Compound	Case	Theory	Remark	Molecular adsorption energy (negative if bound) [eV]
clean (0001) facet of Ru	(cyclopentadienyl)tris(dimethylamido)hafnium adsorbed on a full inhibitor layer of butanoic acid (bound by nPrCOOH → C4H7O2* + ½ H2; 6.3 per nm²), 1.57 nm² surface unit cell	optB88-vdW//r2SCAN+rVV10	not checked against measurements	-0.81